Computed values

Formula & Space group & Functional & Remark & Highest-frequency Γ mode without LO–TO splitting [cm^-1] \\
\hline
Ba2Cu(BO3)2 & C2/m & DFT (r2SCAN) & without LO-TO splitting & 1304 \\
MnGa$_2$TeSe$_3$ & P1, #1 & r²SCAN+rVV10 & without LO-TO splitting & 243 \\
Ca2AgWO6 & P21/c & DFT (r2SCAN) & has imaginary modes; without LO-TO splitting & 792 \\
FeGa$_2$Se$_4$ & I$\bar{4}$, #82 & DFT (r2SCAN) & without LO-TO splitting & 247 \\
BiInTaO$_6$ & P4$_2$nm, #102 & DFT (r2SCAN) & has imaginary modes; without LO-TO splitting & 782 \\
Mg$_3$In$_2$F$_8$ & C2/m, #12 & r²SCAN+rVV10 & without LO-TO splitting & 512 \\
RbSb(SO$_4$)F$_2$ & Pna2$_1$, #33 & DFT (r2SCAN) & without LO-TO splitting & 1225 \\
CaTi$_2$O$_2$(PO$_4$)$_2$ & Fdd2, #43 & DFT (r2SCAN) & without LO-TO splitting & 1139 \\
W6Co6C & Fd-3m & DFT (r2SCAN) & without LO-TO splitting & 636 \\
Ba$_4$YSbO$_8$ & Cmmm, #65 & DFT (r2SCAN) & has imaginary modes; without LO-TO splitting & 744 \\
CuBS$_2$ & P2$_1$, #4 & DFT (r2SCAN) & without LO-TO splitting & 894 \\
rutile nickelous fluoride & - & r²SCAN+U & without LO-TO splitting & 537 \\
Sr$_3$Ca$_3$As$_4$P$_2$ & P$\bar{6}$2m, #189 & r²SCAN+rVV10 & without LO-TO splitting & 356 \\
praseodymium oxide iodide & P4/nmm, #129 & r²SCAN+rVV10 & without LO-TO splitting & 478 \\
Y$_6$TaO$_{12}$ & R$\bar{3}$, #148 & DFT (r2SCAN) & without LO-TO splitting & 766 \\
Na$_3$Co(CO$_3$)$_2$Cl & Fd$\bar{3}$, #203 & r²SCAN+U & without LO-TO splitting & 1541 \\